First-principles data

GePdPt3Si3 (Pm) by revPBE => DOS near EF (about ±0.2 eV) 0.263 states/eV per atom
HfSe8Zr3 (P1) by DFT-r2SCAN => formation enthalpy -1.46 eV/atom
AlGaSb2 (P-4m2) by r²SCAN0 (remark: doubtful: the step to a band edge, which was taken from another method's bands, may not hold here) => calculated energy gap 1.70 eV
FeNi (R-3m) by AM05 => calculated energy gap 0.00 eV
CuAu-ordered AlGaN2, under uniaxial strain of +3% in the [001] direction by DFT-PBE => strain averaged over the two transverse directions -0.974 %
In2SSe (P63mc) by PET-OMat-S+D3(BJ) (machine-learned potential) => bulk modulus K 32 GPa
AgInOTe (P3m1), lattice parameters set to YAgOTe values by RPBE => DOS near EF (about ±0.2 eV) 0.458 states/eV per atom, average band velocity magnitude at EF 4.103 10⁵ m/s
Li2O5Sn2 (Ccc2), under uniaxial strain of +1.5% in the [010] direction by PBE+D3(BJ) => CBM effective mass 0.43 m₀
TaNbO4 (P21/c), +3% uniaxial strain along [100] by DFT-r2SCAN => unit-cell edge length a 5.902 Å, b lattice parameter 4.859 Å, c lattice constant 5.766 Å, density ρ 7.890 g/cm3, average nearest-neighbor distance ⟨dNN⟩ 2.011 Å, d_min(O–first shell) 2.007 Å
tetragonal O3PbTi (P4mm), biaxially strained by -1% in the (001) plane by GW (G0W0@LDA) => calculated energy gap 3.26 eV
Ca2O6SiTi (P4/mmm) by PW91 => CBM effective mass 0.98 m₀
Cu2SSe (P3m1) by DFT-PBE => formation enthalpy -0.15 eV/atom
BaO3Sr2 (P-3m1), P3m1 site ordering, fraction of unlike pairs = 33% by SevenNet-l3i5 (machine-learned potential) => mean atomic volume 19.0 Å³/atom
Ag4InMg3 (R-3m), biaxially strained by -0.5% in the (0001) plane by revTPSS => calculated energy gap 0.00 eV
ZrPdSn (F-43m), +1.5% biaxial strain in the (111) plane by DFT-PBE => unit-cell edge length a 6.432 Å, density ρ 7.901 g/cm3, average nearest-neighbor distance ⟨dNN⟩ 2.751 Å, d_min(Sn–first shell) 2.758 Å, maximum distance from Sn to its first-shell neighbors 2.794 Å, out-of-plane strain ε⊥ for the (111) orientation -1.101 %; vs experiment: unstrained ZrPdSn (AgAsMg type, F-43m): a = 6.321 Å (powder), density = 8.32 g/cm³ (powder, X-ray density)
MoReTe4 (P-6m2), at 6 GPa by rVV10 => ΔV/V0 -11.12 %